First-principles data

crystal  space group  case  functional  volume [Å^3/atom]
PbZrO2Se  P4mm  -  DFT (LDA)  18.8
γ-InSe  -  -  PBE+D3(BJ)  29.4
Fe3Co2O5  R-3m  uniaxial strain ∥ [0001]: -1%  DFT-PBEsol  9.4
Ag4OI2  I4/mmm  -  SevenNet-l3i5 (machine-learned potential)  23.0
Pb2CuH6  I4/mmm  -  DFT (LDA)  10.2
Sb3N5  Cmcm  uniaxial strain ∥ [001]: +2.4%  DFT-PBEsol  13.9
CuZnAs  F-43m  -1% biaxial strain in the (001) plane  DFT-PBEsol  16.3
CuMnSb  I-4m2  +1.5% equibiaxial strain in (110)  DFT-PBEsol  18.0
ZrTiO4  P2/c  -  MACE-MPA-0 (machine-learned potential)  13.4
TiCo6Pb3Si3  P3m1  -  DFT-PBE  14.8
W3Mo5  Cmm2  uniaxial strain ∥ [100]: +2.4%  DFT (r2SCAN)  16.0
CoSb6Te2  P-62m  -  DFT (LDA)  25.1
TaRuNiCo  Pmmm  -  DFT-PBEsol  12.6
Ba2ZrRuO6  Fm-3m  -  DFT-PBE  14.1
Sn2NF  Pmn21  -3% uniaxial strain along [100]  DFT (LDA)  17.2
Ni2GeSi  Pmc21  -3% equibiaxial strain in (001)  PBE+rVV10L  12.6